Ba2 O6 Ti1 Zr1 (P4mm) by DFT-HSE06 -> energy above competing phases -1 meV/atom
Hf3 N1 Si1 (Cmcm) by DFT-r2SCAN -> energy of formation -1.25 eV/atom
HfTe (P-6m2), wavelength: 633, thickness: 10 by r2SCAN+D4 -> share of sunlight that a flat surface absorbs 53 %, share of daylight that a film 10 nm thick passes 29 %, width of the hyperbolic range of photon energy 0.00 eV
Sr4Pt4GeP3 (P21) by DFT-r2SCAN -> net moment 0.00 μB/atom
RbAg2VO4 (I-42m) by DFT-r2SCAN -> net moment 0.00 μB/atom
Ni3PbBiSe2 (R-3m) by DFT-r2SCAN -> net moment 0.00 μB/atom
Ba2Bi3 (Immm) by DFT-PBEsol -> coherence length without defects 128 nm, product of λ and the phonons' mean square energy 43 meV², spread of the superconducting gap over the Fermi surface 68 %, London penetration depth without defects 75 nm, logarithmic mean energy of the phonons that couple 5.7 meV
baddeleyite-type TaON by r2SCAN+D4 -> computed band gap 2.35 eV; vs measured: band gap 2.5 eV
ZnWO2Cl4 (Cm) by r2SCAN+D4 -> volume 22.3 Å³/atom
LuGaSeS (R3m) by an independent-particle absorption spectrum (r2SCAN, shifted to HSE06's gap) -> electronic permittivity by independent particles 7.94, long-wave birefringence by independent particles 0.099, long-wave refractive index by independent particles 2.82, spread of the onset of absorption between polarisations 0.25 eV, computed height of the onset of absorption above the band gap 1.42 eV
Pb3Po2Se (P-3m1) by r2SCAN+rVV10 -> static permittivity 627.7
Ca1 Na2 Rh1 Si1 (P4/nmm) by DFT-r2SCAN -> mean ε2 of the transitions between bands from 800 to 2500 nm 28.5, mean absorption of a small sphere in water from 700 to 1350 nm 8.2 μm² per μm³, mean absorption of a small sphere in water from 400 to 700 nm 50.3 μm² per μm³